Calculated properties

At the rSCAN level, Mg$_{2}$Ge (P-62m) (remark: doubtful: it includes the strain energy of another functional's geometry) shows a formation energy of -0.26 eV/atom. When Mg2Ge (Fm-3m) is measured, the formation enthalpy is -115 kJ/mol (298 K, derived from thermodynamic data).
At the RPA@r²SCAN level, BaIr$_{3}$B$_{2}$ (P6/mmm) (remark: doubtful: it includes the strain energy of another functional's geometry) shows a formation energy of -0.40 eV/atom.
According to r²SCAN, HfMnAu$_{4}$ (C2/m) has a formation energy of -0.47 eV/atom.
According to HSE, W2SiP (P4mm) has a formation energy of -0.29 eV/atom.